Computed values

SrMg2As2 in I4/mmm by BEEF-vdW → ΔHf -0.85 eV atom⁻¹
YAlSbAsO₈ in I4̄m2, no. 119 by MACE-MPA-0 (machine-learned potential) → ΔHf -2.11 eV atom⁻¹
ScZrS in P4/nmm, no. 129 by PBEsol → ΔHf -1.27 eV atom⁻¹
ordered Hg₀.₅Zn₀.₅Te in P4̄m2, no. 115 by LAK (remark: doubtful: it includes the strain energy of another functional's geometry) → ΔHf -0.29 eV atom⁻¹
Hf₃B₄ in Immm, no. 71 by LAK (remark: doubtful: it includes the strain energy of another functional's geometry) → ΔHf -0.87 eV atom⁻¹
Pb₂ClF₅ in I4mm, no. 107 by optPBE-vdW → ΔHf -2.00 eV atom⁻¹
ordered CsAuTe₀.₅Se₂.₅ in C2, no. 5 by vdW-DF-cx (remark: doubtful: it includes the strain energy of another functional's geometry) → ΔHf -0.45 eV atom⁻¹
La4Au2Zn5Ag in Fmm2 by MACE-MPA-0 (machine-learned potential) → ΔHf -0.52 eV atom⁻¹